First-principles data

[r²SCAN+rVV10] B₂O₃ (P3₁21), no spin: formation energy = -2.50 eV per atom [experiment: B2O3 (hexagonal, P3121): formation enthalpy = -1272.8 kJ/mol (298 K)]
[r²SCAN+rVV10] Cs3Ag3As2 (R-3m): net magnetic moment = 0.00 μB per atom
[r2SCAN] MoMnGe (Pnma): net magnetic moment = 0.00 μB per atom
[r²SCAN+rVV10] BiCrMg₂ (P4mm): largest atomic moment = 3.21 μB, magnetisation = 0.01 T, size of the spin polarisation at Fermi level = 1 %